Calculated properties

| Crystal | Space group | System | Functional | Energy relative to the unstrained cell [meV/atom] | Mean in-plane stress, positive in tension [GPa] |
|---|---|---|---|---|---|
| SrCaO4 | C2 | +1.5% biaxial strain in the (001) plane | r2SCAN | 2.512 | 2.091 |